First-principles data

compound; case; method; ECN of Cd; mean bond length of cadmium atoms [Å]; ECN of Hf; mean bond length of hafnium atoms [Å]; ECN of O; mean bond length of oxygen atoms [Å]
Cd-doped antipolar orthorhombic Pbca HfO₂ with 6.25% Cd on the cation sites and 3.12% charge-compensating O vacancies on the O sites; fully relaxed, single Hf₃₀Cd₂O₆₂ SQS; r2SCAN+rVV10; 5.3; 2.270; 6.7; 2.127; 3.4; 2.129